Calculations on Mn substituting for Ir in MgIrGe in P4/nmm (1 in 8) with r²SCAN yield a unit cell dimension a of 4.064 angstrom, a unit-cell parameter c of 6.206 angstrom, an average distance from the dopant site to its 12 nearest neighbors of 2.741 angstrom and a relative change in volume per atom of -0.301 %.
Calculations on a Bi_Se center (site 7 of 7) in Hf3ZrSSe7 in P3m1 (1 of 21 replaced) with r2SCAN+D3(BJ) yield a unit cell dimension a of 3.738 angstrom, a unit-cell parameter c of 24.88 angstrom, an average distance from the dopant site to its 3 nearest neighbors of 3.000 angstrom and a relative change in volume per atom of 0.651 %.